DFT results

- Fe2Rh5Si [P4/mmm, tetragonal]: r2SCAN meta-GGA volumetric mass density 10.23 g/cm³, formation energy ΔE_cp relative to the most competing phases 91 meV atom⁻¹, cohesive energy (E_coh) 5.47 eV atom⁻¹, total density of states (TDOS) at E_F 0.83 per eV per atom
- Ca4SeS3 [Pm-3m], temperature: 300, grain: 20, mass of: Ca, mass: 24.3: Boltzmann equation in r2SCAN, with Ca's mass set to 24.3 directionally averaged κ_L at room temperature from the r2SCAN phonon BTE with one element's mass altered 16.19 W/(m·K), phonon thermal conductivity κ_ph in the highest-κ direction at room temperature, from the Boltzmann equation with r2SCAN and a modified mass for one element 16.19 W/(m·K), smallest principal component of the lattice thermal conductivity tensor at room temperature from the Boltzmann transport equation with r²SCAN and a modified mass for one element 16.19 W/(m·K), κ_L,max/κ_L,min at room temperature (r²SCAN, BTE, mass of one element modified) 1.00, orientationally averaged lattice thermal conductivity κ_l at room temperature with monoisotopic elements and mass substitution on one species (Peierls–Boltzmann equation, r2SCAN) 16.85 W/(m·K), average frequency-normalised phonon broadening at room temperature from Boltzmann transport in r2SCAN with a modified mass for one element 0.89 %
- MnCo4Ga5 [P4/mmm, tetragonal]: r2SCAN meta-GGA cell volume per atom 12 Å3/atom
- Cd2SnGeP4 [I-4], (102) surface: r2SCAN meta-GGA E_surf 0.7 J/m^2
- Cs4BaF6 [R-3c, rhombohedral]: HSE06, on the structure from r2SCAN HSE06 electronic dielectric constant 2.18
- Fe(SeO3)F [P21/c, monoclinic], temperature: 300, mass of: F, mass: 300.0: Boltzmann equation in r2SCAN+U, with F's mass set to 300 (remark: without scattering by spins) directionally averaged κ_L at room temperature from the r2SCAN+U phonon BTE with one element's mass altered 3.18 W/(m·K), largest eigenvalue of the κ_l tensor at room temperature (Peierls–Boltzmann equation, r2SCAN+U, mass of one species rescaled) 3.34 W/(m·K), minimum over directions of the lattice thermal conductivity κ_l at room temperature from r2SCAN+U Boltzmann transport with mass substitution on one element 2.91 W/(m·K), κ_L,max/κ_L,min at room temperature with the mass of one element modified (r²SCAN+U, BTE) 1.15, average isotopically pure lattice thermal conductivity at room temperature (BTE, r2SCAN+U, atomic mass of one element modified) 3.19 W/(m·K), a-axis lattice thermal conductivity at room temperature (BTE, r2SCAN+U, atomic mass of one element modified) 2.98 W/(m·K)
- Cd3BeS4 [I-42m, tetragonal]: r2SCAN meta-GGA volumetric mass density 4.47 g/cm³, formation energy ΔE_cp relative to the most competing phases 32 meV atom⁻¹, cohesive energy (E_coh) 3.23 eV atom⁻¹
- WMo2O6 [P42/mnm]: Boltzmann equation in the hybrid HSE06 fractional contribution of the wave-like channel to κ_ph at room temperature (BTE, HSE06 force constants) 7.78 %, HSE06-BTE average phonon linewidth normalized by frequency at room temperature 2.30 %